According to r2SCAN+rVV10, ScInTe3 [Cmc21] (-1.5% uniaxial strain along [100]) has a calculated lowest direct bandgap of 0.873 eV.
At the WC level, Tl3SeO4F [I4/mcm] (remark: doubtful) shows an electron effective mass m* of 0.76 m0.
At the HLE17 level, hexagonal ordered Hf0.5Ti1.5Sn [P-6m2] shows a near-Fermi-level density of states (DOS, window half-width ≈ 0.4 eV) of 0.955 states/eV per atom.
At the MACE-MPA-0 (machine-learned potential) level, Na2CuCl3 [I4/mmm] shows a lowest zone-center optical phonon frequency (negative if imaginary) of -76.72 cm^-1.
According to MACE-MPA-0 (machine-learned potential), trigonal Mn3NbHg8 [P3m1] (P = 10 GPa) has an average volume per atom of 19.9 A^3/atom.
At the MACE-MPA-0 (machine-learned potential) level, hexagonal V2GaB [P63/mmc] shows a C44 of 114.7 GPa, a Poisson's ratio (Voigt–Reuss–Hill average) of 0.291, a speed of sound (longitudinal, polycrystalline) of 6.705 km/s, a transverse wave speed c_T in a polycrystalline solid of 3.639 km/s and a θ_D^el of 519.6 K.
At the PBEsol+DMFT level, cubic TiNbCo4 [F-43m] shows a largest screened d-shell local moment in the paramagnetic phase of 0.270 μ_B, a maximum instantaneous local moment of a d shell of 1.769 μ_B and a quasiparticle mass renormalisation of 1.430.
According to DFT (r2SCAN), orthorhombic ZrCoNi [Cmcm] has an average volume per atom of 14.0 A^3/atom.